Simulation summary

[GGA-PBEsol] WPt3Cu2 [P4/mmm], (101) surface, 8.0 Å film: surface energy per unit area = 2.39 J/m2
[r2SCAN+D3(BJ)] Cu8Sn [I4/mmm]: mean atomic volume = 12.3 Å³/atom